When an amorphous SiO<sub>2</sub>/HfO<sub>2</sub> stack with an oxide layer whose cations are 75% barium and 25% yttrium is calculated with r2SCAN meta-GGA (remark: a learned potential made the glass), the ΔV<sub>th</sub> is -1.22 V, the thickness added by the inserted layer is 2.96 angstrom and the energy per cation with respect to the bulk crystalline oxide is -1.12 eV.